At the r2SCAN+rVV10 level, the reaction YCl3(NH3)2* + 3 H* (on O) → Y vacancy holding 3 H + YCl3(NH3)2(g) at a top Y atom (originally bonded to 5 O) on Y$_{2}$O$_{3}$ (bixbyite), (111) surface, no adsorbates (1.94 nm² supercell) (remark: not checked against measurements; a state may be metastable) shows an etch product desorption energy of 5.84 eV.